Computed values

- Y2Zn17 [R-3m]: DFT (r2SCAN) D_calc 7.29 g/cm3, E_hull (compound itself excluded from the hull) -11 meV/atom, cohesive energy per atom 2.03 eV atom⁻¹, density of states at the Fermi energy 0.21 per eV per atom
- SrSn2As2 [R-3m]: DFT (r2SCAN) D_calc 5.62 g/cm3, E_hull (compound itself excluded from the hull) -22 meV/atom, cohesive energy per atom 3.43 eV atom⁻¹, density of states at the Fermi energy 0.012 per eV per atom
- Ag2BeSiSe4 [I-42m]: revTPSS D_calc 5.30 g/cm3
- Na2PtO2 [Immm]: DFT (r2SCAN) D_calc 6.74 g/cm3, E_hull (compound itself excluded from the hull) -30 meV/atom, cohesive energy per atom 3.95 eV atom⁻¹
- wurtzite MnO: DFT (r2SCAN) D_calc 4.58 g/cm3, E_hull (compound itself excluded from the hull) 8 meV/atom, cohesive energy per atom 4.94 eV atom⁻¹; vs experimental value: MnO (Fm-3m): density 5.4 g/cm³ (given as specific gravity), cohesive energy 219 kcal/mol (six-coordinate structure)
- ZnRuO4 [P2/c]: DFT (r2SCAN) D_calc 6.01 g/cm3, E_hull (compound itself excluded from the hull) 45 meV/atom, cohesive energy per atom 4.31 eV atom⁻¹
- ZrNbV3Mo [R3m]: DFT (r2SCAN) D_calc 7.38 g/cm3, E_hull (compound itself excluded from the hull) 24 meV/atom, cohesive energy per atom 5.33 eV atom⁻¹, density of states at the Fermi energy 1.40 per eV per atom
- W3ReC4 [P-6m2]: DFT (r2SCAN) D_calc 15.86 g/cm3, E_hull (compound itself excluded from the hull) 22 meV/atom, cohesive energy per atom 7.86 eV atom⁻¹, density of states at the Fermi energy 0.18 per eV per atom
- MgTiIr2 [Fm-3m]: DFT (r2SCAN) D_calc 13.02 g/cm3, cohesive energy per atom 6.02 eV atom⁻¹
- Al2TaN3 [P3m1]: DFT (r2SCAN) D_calc 7.27 g/cm3, cohesive energy per atom 6.24 eV atom⁻¹
- Ba2Si3O6(TeO3)2 [P2_13]: DFT (r2SCAN) D_calc 4.99 g/cm3, E_hull (compound itself excluded from the hull) 116 meV/atom, cohesive energy per atom 5.41 eV atom⁻¹
- Li5Ag4GeSb2 [P3m1]: DFT (r2SCAN) D_calc 6.23 g/cm3, E_hull (compound itself excluded from the hull) 58 meV/atom, cohesive energy per atom 2.71 eV atom⁻¹, density of states at the Fermi energy 0.15 per eV per atom
- Pb4MgSe5 [I4/m]: r2SCAN+rVV10 D_calc 7.55 g/cm3, E_hull (compound itself excluded from the hull) 34 meV/atom, cohesive energy per atom 3.56 eV atom⁻¹
- Ta2WB4 [Imm2]: DFT-PBEsol D_calc 14.04 g/cm3, E_hull (compound itself excluded from the hull) 5 meV/atom, density of states at the Fermi energy 0.34 per eV per atom
- La2Ti4O11 [P6_3]: DFT (r2SCAN) D_calc 5.53 g/cm3, E_hull (compound itself excluded from the hull) 52 meV/atom, cohesive energy per atom 6.89 eV atom⁻¹
- Mg2BeAl3 [P6_3/mmc]: DFT (r2SCAN) D_calc 2.30 g/cm3, cohesive energy per atom 2.96 eV atom⁻¹, density of states at the Fermi energy 0.394 per eV per atom